hydroxylated α-cristobalite SiO2(101) surface with a single-silanol density of 4.9 OH/nm², etch step (*CH2)2(*O)SiF + HF(g) + NH3(g) → (*CH2)(*O)SiF2 + *CH3 + NH3(g) (HF breaking the Si-C back bond, with NH3 as the proton's relay; CH2 in place of two of the site's O neighbours), surface unit cell of 1.63 nm² | ωB97M-V//r2SCAN+rVV10 (remark: r2SCAN+rVV10 missed its lab check on barriers; a higher saddle may lie on the way; the saddle covers only a later part of the step) | activation barrier relative to the adsorbed state: 1.96 eV | transition-state energy relative to the separated reactants: 0.57 eV